{"compound": "Ag self-diffusion along the Σ11 (113)[1-10] symmetric tilt grain boundary in fcc Ag", "method": "r2SCAN", "remark": "this method missed its lab check; may depend on the cell's width", "Em of the Ag self-interstitial along [33-2] [eV]": 0.45}